ScAuIn in P63/mmc, (11-20) face, film 9.5 angstroms in thickness
functional: HISS
density of states within about 0.2 eV of the Fermi level: 0.521 states/eV per atom